DFT results

Crystal	Symmetry	Case	Functional	Remark	Result
B2NP	P3m1	+3% biaxial strain in the (11-20) plane	WC	-	elastic strain energy 26.75 meV atom⁻¹; avg. in-plane stress (+ = tension) 15.01 GPa
hexagonal ordered ScNiGe0.5Si0.5	P-6m2	-	PET-OMat-S (machine-learned potential)	-	incompressibility 118 GPa
trigonal PtVS2Se2	P3m1	-	r2SCAN+D3(BJ)	doubtful	lowest optical phonon frequency at Γ (imaginary shown as negative) -127.9 cm^-1
CaSc2O4	Fd-3m	-	SevenNet-l3i5+D3(BJ) (machine-learned potential)	-	GH 43.74 GPa; VRH-averaged elastic modulus E 118.0 GPa; elastic stiffness c11 157.5 GPa; elastic stiffness c12 115.5 GPa; elastic stiffness c44 71.08 GPa; isotropic Poisson ratio (VRH) 0.348
orthorhombic aluminum orthoniobate	Cmmm	-	SCAN+rVV10	-	theoretical Eg (direct) 1.834 eV
monoclinic ordered TiS1.25Se0.75	Pm	-	BEEF-vdW	-	density of states within about 0.4 eV of the Fermi energy 0.296 states/eV per atom
trigonal Mg2CaSb2O8	P-3	-	HSE06	without LO-TO splitting	highest Γ-point phonon frequency 947 cm^-1
orthorhombic AlZrB4	Pmmm	1 + 1 superlattice	r2SCAN	-	mean Al–neighbor distance (12 nearest neighbors) 2.454 Å